We ran PBEsol on delta′-NbN (remark: doubtful: it includes the strain energy of another functional's geometry) and found that its total energy with respect to the WC structure type is 12.88 meV/atom.

We ran TPSS on MoP (Fm-3m) (remark: doubtful: it includes the strain energy of another functional's geometry) and found that its total energy with respect to the WC structure type is 700.6 meV/atom.